First-principles data

| crystal | case | functional | remark | thermochemical threshold energy at 0 K [eV] |
|---|---|---|---|---|
| ion-pair dissociation of gaseous OsBr into Os⁺ and Br⁻ by electron impact | - | CCSD(T)//ωB97X-D3(BJ) | not checked against measurements; includes a large, rough spin-orbit shift | 7.91 |
| gas-phase ion-pair formation e⁻ + GaMe2(StBu) → GaMe2⁺ + StBu⁻ + e⁻ | - | r²SCAN-D4//ωB97X-D3(BJ) | not checked against measurements | 7.57 |
| gas-phase NH$_2$⁺ formation via e⁻ + GeH$_2$(NH$_2$) → GeH$_2$ + NH$_2$⁺ + 2e⁻ | - | PBE0-D3(BJ)//ωB97X-D3(BJ) | not checked against measurements | 13.69 |
| I⁻ production by DEA to gas-phase ZrOI with ZrO as the neutral fragment | - | B2GP-PLYP-D3(BJ)//ωB97X-D3(BJ) | not checked against measurements; a ground state's spin is unsure | 0.60 |
| gas-phase dissociative ionization e⁻ + GaMe2(PH3) → GaMe2⁺ + PH3 + 2 e⁻ | - | B2GP-PLYP-D3(BJ)//ωB97X-D3(BJ) | not checked against measurements | 6.19 |
| the gas-phase dissociative ionization e⁻ + CrO2(OH)2 → CrO2(OH)⁺ + OH + 2 e⁻ | - | CCSD(T)//ωB97X-D3(BJ) | not checked against measurements; some of this molecule's thresholds have a large triples correction | 13.66 |
| dissociative attachment process e + ReOF$_3$ → O + ReF$_3$⁻ in the gas phase | - | PBE0-D3(BJ)//ωB97X-D3(BJ) | not checked against measurements | 4.31 |
| the gas-phase dissociative ionization e⁻ + 1,4-C6H4F2 → C6H3F2⁺ (SMILES Fc1[c]cc(F)cc1) + H + 2 e⁻ | parent molecule: 1,4-difluorobenzene | PBE0-D3(BJ)//ωB97X-D3(BJ) | - | 13.83 |